First-principles data

[r²SCAN+rVV10] B2 TiRu (Pm-3m), Fe replacing Ru, substituted fraction x = 1/16: substitution energy = 1.31 eV
[PET-OMat-S (machine-learned potential)] rock-salt MgSe (Fm-3m), S replacing Se, substituted fraction x = 1/27: substitution energy = -0.30 eV
[MACE-MPA-0+D3(BJ) (machine-learned potential)] Ga3Al2N4P (Cm), Hg replacing Al (site 1 of 2), substituted fraction x = 1/6: substitution energy = 4.86 eV
[GGA-PBEsol] zinc-blende GaP, vanadium replacing Ga, substituted fraction x = 1/27: substitution energy = 1.22 eV